DFT results

| compound | space group | case | functional | density of states within about 0.2 eV of the Fermi energy [states/eV per atom] | strain energy per atom [meV/atom] | average in-plane stress (tensile positive) [GPa] |
|---|---|---|---|---|---|---|
| HfZrN2 | P-6m2 | +0.8% biaxial strain in the (0001) plane | LDA | 0.263 | 2.851 | 5.130 |